Crystal; Theory; Result
orthorhombic YSi(111)/palmierite-type Sr3V2O8(01-15) stack; r²SCAN+rVV10; "shortest interatomic distance across the interface 2.28 Å; interfacial dipole energy 0.548 eV"
monoclinic Pt3Si(10-1)/cubic ZnS(110) stack; r²SCAN+rVV10; "shortest interatomic distance across the interface 2.16 Å; interfacial dipole energy -0.169 eV"
cubic TaC(100)/tetragonal MgSiAs2(110) stack; r²SCAN+rVV10; "shortest interatomic distance across the interface 2.37 Å; interfacial dipole energy -1.30 eV"
tetragonal SnO2(110)/cubic SiC2N4(100) stack, lattice match 2; r²SCAN+rVV10; shortest interatomic distance across the interface 1.65 Å